Relaxed structures from a DFT study of Al on Sc's site next to interstitial H in Sc2O3 (Ia-3)

They can include metastable forms, forms that only their symmetry keeps from distorting, and reference structures, such as a clean host or a free molecule. Many lattices were held, and may come from another functional. Learned potentials proposed many of the starting structures, and made any amorphous part.

A supercell with the defect (1 Al, 1 H, 48 O and 31 Sc atoms, charge +1), relaxed in r2SCAN:
81
Lattice="0 9.8337 0 0 0 -9.8337 -9.8337 0 0" pbc="T T T"
Sc -2.402 2.086 -9.773
Sc -7.384 2.786 -9.832
Sc -4.913 4.932 -9.824
Sc -2.47 7.05 -9.819
Sc -7.354 7.757 -9.817
Sc -9.829 9.814 -9.832
Al -4.937 9.752 -9.76
O -6.2 1.231 -9.011
O -3.529 3.591 -8.909
O -8.428 6.211 -8.889
O -1.371 8.539 -8.89
O -5.746 8.517 -8.579
O -3.665 0.815 -8.539
O -0.947 1.384 -8.529
O -8.892 3.512 -8.546
O -6.204 3.94 -8.453
O -3.977 6.29 -8.543
O -1.293 5.859 -8.445
O -8.515 8.897 -8.444
Sc -4.9 2.422 -7.754
Sc -9.822 7.366 -7.721
Sc -6.987 0.013 -7.401
Sc -7.72 4.908 -7.379
Sc -2.807 4.907 -7.377
Sc -2.123 9.809 -7.378
Sc -0.001 2.46 -7.013
Sc -4.901 7.388 -7.036
O -8.54 0.933 -6.318
O -1.29 3.975 -6.303
O -6.198 5.869 -6.328
O -3.622 8.895 -6.284
O -5.852 1.386 -6.233
O -3.974 3.512 -6.215
O -8.888 6.301 -6.203
O -0.941 8.434 -6.198
O -1.405 1.281 -5.853
O -8.45 3.623 -5.859
O -3.515 6.21 -5.867
O -6.305 8.547 -5.884
Sc -7.403 2.093 -4.941
Sc -2.446 2.814 -4.917
Sc -9.831 4.919 -4.914
Sc -4.909 4.95 -4.942
Sc -7.375 7.031 -4.923
Sc -2.45 7.718 -4.911
Sc -9.83 9.831 -4.916
Sc -4.924 9.816 -4.923
O -6.318 3.641 -4.005
O -1.38 6.211 -3.97
O -8.435 8.549 -3.967
O -3.529 1.291 -3.913
O -6.22 0.939 -3.564
O -8.9 1.391 -3.621
O -0.946 3.534 -3.619
O -5.857 6.329 -3.622
O -3.978 8.439 -3.601
O -3.633 3.997 -3.542
O -8.535 5.855 -3.52
O -1.305 8.897 -3.498
Sc -4.965 2.501 -2.958
Sc -9.818 7.371 -2.803
Sc -7.023 4.934 -2.465
Sc -2.111 4.934 -2.451
Sc -2.815 9.789 -2.464
Sc -7.709 0.014 -2.436
Sc -0.013 2.466 -2.104
Sc -4.939 7.413 -2.067
O -1.364 0.946 -1.371
O -8.52 3.969 -1.389
O -3.631 5.908 -1.387
O -5.798 3.477 -1.296
O -0.946 6.324 -1.283
O -8.865 8.442 -1.284
O -6.16 9.002 -1.279
O -4.21 1.404 -1.158
O -8.478 1.289 -0.932
O -1.389 3.627 -0.928
O -6.31 6.214 -0.936
H -4.806 2.12 -0.819
O -3.623 8.651 -0.834
Sc -9.826 4.928 0.001

A supercell with the defect (1 Al, 1 H, 48 O and 31 Sc atoms, charge +1), relaxed in HSE06:
81
Lattice="0 9.8337 0 0 0 -9.8337 -9.8337 0 0" pbc="T T T"
Sc -2.403 2.088 -9.773
Sc -9.826 4.928 -9.832
Sc -4.913 4.93 -9.825
Sc -2.468 7.049 -9.816
Sc -7.356 7.757 -9.82
Al -4.938 9.746 -9.756
Sc -9.83 9.815 -9.83
O -6.201 1.231 -9.01
O -3.531 3.588 -8.905
O -8.43 6.211 -8.885
O -1.368 8.538 -8.887
O -5.75 8.515 -8.577
O -3.663 0.82 -8.539
O -0.951 1.382 -8.528
O -8.89 3.515 -8.546
O -6.205 3.936 -8.456
O -3.975 6.284 -8.542
O -1.292 5.862 -8.445
O -8.513 8.895 -8.447
Sc -4.901 2.422 -7.755
Sc -9.821 7.366 -7.72
Sc -6.988 0.011 -7.401
Sc -7.719 4.909 -7.378
Sc -2.805 4.906 -7.376
Sc -2.122 9.809 -7.377
Sc 0 2.46 -7.014
Sc -4.9 7.386 -7.035
O -8.539 0.937 -6.316
O -1.29 3.972 -6.3
O -6.198 5.872 -6.325
O -3.621 8.892 -6.28
O -5.854 1.383 -6.236
O -3.971 3.514 -6.216
O -8.885 6.299 -6.203
O -0.942 8.437 -6.198
O -1.402 1.283 -5.855
O -8.451 3.623 -5.862
O -3.516 6.21 -5.87
O -6.302 8.547 -5.887
Sc -7.403 2.094 -4.943
Sc -2.445 2.815 -4.918
Sc -9.831 4.92 -4.914
Sc -4.909 4.95 -4.943
Sc -7.375 7.032 -4.922
Sc -2.449 7.717 -4.911
Sc -9.83 9.832 -4.916
Sc -4.924 9.817 -4.924
O -6.317 3.642 -4.004
O -1.379 6.212 -3.965
O -8.436 8.549 -3.963
O -3.53 1.291 -3.91
O -6.22 0.943 -3.569
O -8.898 1.39 -3.621
O -0.949 3.538 -3.618
O -5.86 6.327 -3.622
O -3.975 8.441 -3.599
O -3.633 3.995 -3.546
O -8.535 5.859 -3.522
O -1.304 8.894 -3.5
Sc -4.964 2.502 -2.959
Sc -9.819 7.371 -2.801
Sc -7.025 4.935 -2.466
Sc -2.111 4.933 -2.451
Sc -2.812 9.788 -2.467
Sc -7.71 0.016 -2.437
Sc -0.014 2.468 -2.105
Sc -4.938 7.411 -2.067
O -1.368 0.949 -1.37
O -8.52 3.967 -1.388
O -3.629 5.909 -1.383
O -5.801 3.477 -1.297
O -0.948 6.322 -1.282
O -8.864 8.446 -1.285
O -6.163 8.994 -1.28
O -4.208 1.413 -1.161
O -8.486 1.291 -0.935
O -1.387 3.627 -0.93
O -6.308 6.214 -0.939
H -4.809 2.115 -0.818
O -3.623 8.648 -0.838
Sc -7.385 2.786 0

A supercell with the defect (1 Al, 1 H, 48 O and 31 Sc atoms, charge +1), relaxed in PBEsol:
81
Lattice="0 9.8337 0 0 0 -9.8337 -9.8337 0 0" pbc="T T T"
Sc -2.403 2.083 -9.771
Sc -7.387 2.789 -9.828
Sc -9.825 4.928 -9.832
Sc -4.912 4.932 -9.821
Sc -2.467 7.044 -9.819
Sc -7.356 7.759 -9.82
Sc -9.83 9.814 -9.832
Al -4.936 9.758 -9.765
O -6.209 1.233 -9.002
O -3.53 3.592 -8.905
O -8.431 6.211 -8.885
O -1.37 8.539 -8.886
O -5.754 8.512 -8.578
O -3.66 0.825 -8.531
O -0.948 1.382 -8.528
O -8.891 3.516 -8.545
O -6.205 3.939 -8.454
O -3.975 6.286 -8.543
O -1.292 5.861 -8.447
O -8.516 8.895 -8.448
Sc -4.901 2.424 -7.757
Sc -9.822 7.366 -7.726
Sc -6.985 0.01 -7.4
Sc -7.725 4.909 -7.377
Sc -2.811 4.907 -7.376
Sc -2.116 9.811 -7.375
Sc 0 2.46 -7.007
Sc -4.902 7.387 -7.031
O -8.54 0.934 -6.314
O -1.29 3.974 -6.299
O -6.198 5.871 -6.324
O -3.622 8.892 -6.282
O -5.854 1.382 -6.233
O -3.972 3.517 -6.216
O -8.886 6.299 -6.202
O -0.941 8.438 -6.197
O -1.401 1.283 -5.854
O -8.451 3.622 -5.861
O -3.516 6.21 -5.87
O -6.302 8.546 -5.886
Sc -7.403 2.086 -4.942
Sc -2.444 2.821 -4.918
Sc -9.83 4.919 -4.913
Sc -4.908 4.951 -4.943
Sc -7.374 7.025 -4.922
Sc -2.45 7.723 -4.912
Sc -9.83 9.832 -4.916
Sc -4.925 9.815 -4.925
O -6.316 3.641 -4.004
O -1.377 6.212 -3.966
O -8.439 8.547 -3.965
O -3.53 1.29 -3.914
O -6.221 0.939 -3.569
O -8.899 1.387 -3.62
O -0.946 3.538 -3.617
O -5.858 6.324 -3.622
O -3.976 8.441 -3.603
O -3.631 3.997 -3.548
O -8.532 5.855 -3.521
O -1.306 8.895 -3.501
Sc -4.962 2.498 -2.969
Sc -9.819 7.37 -2.807
Sc -7.018 4.932 -2.466
Sc -2.104 4.933 -2.451
Sc -2.817 9.79 -2.468
Sc -7.716 0.013 -2.439
Sc -0.013 2.466 -2.097
Sc -4.937 7.41 -2.065
O -1.364 0.949 -1.368
O -8.516 3.966 -1.385
O -3.629 5.908 -1.383
O -5.791 3.465 -1.291
O -0.946 6.32 -1.282
O -8.866 8.445 -1.285
O -6.165 8.989 -1.286
O -4.214 1.41 -1.156
O -8.482 1.289 -0.934
O -1.384 3.627 -0.929
O -6.308 6.209 -0.939
H -4.826 2.155 -0.838
O -3.617 8.648 -0.843

A supercell with the defect (1 Al, 1 H, 48 O and 31 Sc atoms, charge +1), relaxed in RPBE:
81
Lattice="0 9.8337 0 0 0 -9.8337 -9.8337 0 0" pbc="T T T"
Sc -2.403 2.086 -9.774
Sc -7.386 2.785 -9.83
Sc -4.914 4.933 -9.823
Sc -2.471 7.051 -9.82
Sc -7.353 7.757 -9.817
Sc -9.83 9.813 -9.832
Al -4.935 9.754 -9.763
O -6.216 1.226 -9.011
O -3.521 3.595 -8.911
O -8.419 6.207 -8.891
O -1.378 8.542 -8.892
O -8.896 3.504 -8.55
O -5.745 8.504 -8.583
O -3.668 0.815 -8.527
O -0.944 1.391 -8.532
O -3.98 6.295 -8.547
O -6.2 3.94 -8.444
O -1.288 5.856 -8.437
O -8.52 8.9 -8.436
Sc -4.898 2.421 -7.753
Sc -9.821 7.366 -7.722
Sc -6.988 0.014 -7.402
Sc -7.72 4.908 -7.378
Sc -2.806 4.906 -7.378
Sc -2.122 9.811 -7.376
Sc -0.001 2.46 -7.012
Sc -4.902 7.388 -7.036
O -8.544 0.93 -6.326
O -1.286 3.977 -6.31
O -6.194 5.866 -6.337
O -3.626 8.898 -6.29
O -5.848 1.393 -6.228
O -3.977 3.503 -6.21
O -8.891 6.309 -6.199
O -0.935 8.427 -6.194
O -8.441 3.626 -5.857
O -3.505 6.206 -5.866
O -6.313 8.551 -5.883
O -1.414 1.277 -5.849
Sc -7.403 2.091 -4.942
Sc -2.445 2.815 -4.916
Sc -9.831 4.919 -4.914
Sc -4.908 4.951 -4.943
Sc -7.375 7.031 -4.923
Sc -2.449 7.718 -4.911
Sc -9.829 9.831 -4.916
Sc -4.924 9.816 -4.923
O -6.326 3.645 -4.01
O -1.388 6.207 -3.971
O -8.425 8.553 -3.968
O -3.52 1.288 -3.912
O -6.217 0.934 -3.557
O -8.904 1.398 -3.624
O -0.943 3.527 -3.622
O -5.853 6.337 -3.627
O -3.979 8.431 -3.606
O -3.636 4.003 -3.535
O -8.538 5.851 -3.513
O -1.298 8.899 -3.49
Sc -4.963 2.501 -2.962
Sc -9.817 7.37 -2.803
Sc -7.022 4.933 -2.466
Sc -2.111 4.934 -2.45
Sc -2.812 9.786 -2.465
Sc -7.709 0.013 -2.436
Sc -0.014 2.466 -2.103
Sc -4.941 7.413 -2.069
O -1.36 0.945 -1.379
O -8.524 3.971 -1.397
O -3.635 5.905 -1.395
O -5.795 3.469 -1.293
O -0.943 6.334 -1.278
O -8.867 8.434 -1.281
O -6.157 9.001 -1.292
O -4.215 1.412 -1.155
O -8.474 1.285 -0.929
O -1.399 3.632 -0.925
O -6.319 6.209 -0.934
H -4.817 2.139 -0.824
O -3.609 8.654 -0.832
Sc -9.826 4.929 0.001
